1. amorphous InGaZnO4, O atom (bonded to 2 Ga and 1 Zn; 2.97 Å from the defect) at interstitial H (charge -1; as H on metal; nearest metals Zn at 1.7 Å, Zn at 1.8 Å, Ga at 3.0 Å, Ga at 3.0 Å and Zn at 3.2 Å): HSE06 on r2SCAN geometries (remark: such values missed their lab check; a learned potential made the glass; usually not the lowest form at this charge) ¹⁷O QCC (C_Q) 6.38 MHz
2. NbCl5 adsorbed on α-cristobalite SiO2(101) with 2.4 OSiMe3 and 2.4 OH per nm², coverage 0.61 per nm², intact: r2SCAN+rVV10 (remark: not checked against measurements; distant slab atoms move, so it may depend on the cell's size; one of several forms of this termination) binding energy to the surface (negative if bound) -0.84 eV